DFT-HSE06 gives NaFePO₄ (No. 62) an electronic permittivity of 2.86, a refractive index of 1.69, a birefringence of 0.023, a reflectance below the gap of 0.066 and an electronic polarisability of 7.10 Å³ per formula unit. When it is measured, the refractive index is 1.695 (maricite, at 589 nm). DFT-r2SCAN gives Y₂RhSbO₇ (No. 74) a mean longitudinal polar phonon of 57 meV. r2SCAN+rVV10 gives Rb₂MgTe₂ (No. 72) (at 300 K) a median free path (heat carriers) of 12 nm, a median speed (heat carriers) of 1.3 km/s and a median lifetime (heat carriers) of 7.3 ps. r2SCAN+rVV10 predicts that Ge₄Te₃Se (No. 160) has a polar well depth upper bound of 33.8 meV/atom and a non-polar reference's energy above the crystal of 33.8 meV/atom. DFT-r2SCAN predicts that HfZr₃O₈ (No. 1) (at 600 K) has a median free path (heat carriers) of 18 nm, a median speed (heat carriers) of 3.4 km/s and a median lifetime (heat carriers) of 4.4 ps. r2SCAN with spin–orbit coupling predicts that mobile electrons in monoclinic Nb₁₂WO₃₃ has a Seebeck coefficient at 600 K (doping 1e+18 per cm³) of -595 μV/K, a Seebeck coefficient at 600 K (doping 1e+19 per cm³) of -397 μV/K, a Seebeck coefficient at 600 K (doping 1e+20 per cm³) of -206 μV/K and a Seebeck coefficient at 600 K (doping 1e+21 per cm³) of -66 μV/K. DFT-r2SCAN gives In 3d in InAl₃As₄ (No. 215) (reference: indium, in space group 139) a binding energy from the valence band top of 443.63 eV, a binding energy shift of -0.27 eV, an initial state part of the shift of -0.86 eV and a screening part of the shift of 0.59 eV. r2SCAN+U predicts that MnO2 (I4/m) (at 600 K) has a median speed (heat carriers along the worst direction) of 3.1 km/s and a median lifetime (heat carriers along the worst direction) of 17 ps. DFT-r2SCAN gives Cu₂TiS₃ (No. 12) a mean phonon frequency (Cu) of 136 cm-1, a mean phonon frequency (Ti) of 222 cm-1 and a mean phonon frequency (S) of 265 cm-1. r2SCAN with spin–orbit coupling gives electrons in AgCu2AsS4 (I-42m) (remark: The undoped crystal's own electrons and holes change the coefficient by 10 μV/K or more up to 10¹⁸ per cm³ at 600 K and up to 10¹⁹ at 900 K, and the second set's often at heavier doping and lower temperature too. Those values hang on the gap, and on giving electrons and holes the same relaxation time. r2SCAN usually makes a gap too narrow. HSE06 gives these bands a gap of 1.21 eV) a Seebeck coefficient at 900 K (doping 1e+18 per cm³) of -36 μV/K, a Seebeck coefficient at 900 K (doping 1e+19 per cm³) of -174 μV/K, a Seebeck coefficient at 900 K (doping 1e+20 per cm³) of -246 μV/K and a Seebeck coefficient at 900 K (doping 1e+21 per cm³) of -114 μV/K. r2SCAN+rVV10 gives GePS (No. 52) (at 300 K) a cubic forces at classical thermal displacements percent of harmonic of 15, a four phonon percent of heat carrying phonons scattering of 10 and a tunnelling percent of conductivity of 2. DFT-r2SCAN predicts that epsilon-Lu₂S₃ has a volume of 24 Å³ per atom. r2SCAN with spin–orbit coupling predicts that holes in the valence band of UO₂(H₂AsO₄)₂·H₂O (No. 15) (remark: The holes are so heavy that they may hop rather than move in bands, which the calculation assumes) has a highest power factor over relaxation time (300 K) of 5.1 ×10¹⁰ W/(m K² s), a highest power factor over relaxation time (600 K) of 4.8 ×10¹⁰ W/(m K² s) and a highest power factor over relaxation time (900 K) of 4.3 ×10¹⁰ W/(m K² s). DFT-r2SCAN predicts that AgCrZrS₄ (No. 74) (at 600 K) has a lattice thermal conductivity of 1.2 W/(m K), an isotopically pure lattice thermal conductivity of 1.2 W/(m K), a lattice thermal conductivity in 100 nm grains of 1.0 W/(m K), a lattice thermal diffusivity of 0.62 mm²/s, an isochoric heat capacity of 1.96 MJ/(m³ K) and a heat capacity weighted anharmonic linewidth percent of frequency of 7.2. DFT-r2SCAN predicts that BiCdS₂Br (No. 12) has a static dielectric constant of 32. r2SCAN+U gives Ba₃CoNb₂O₉ (No. 164) (at 600 K) a frequency below which heat is carried (50%) of 63 cm-1 and a frequency below which heat is carried (90%) of 304 cm-1.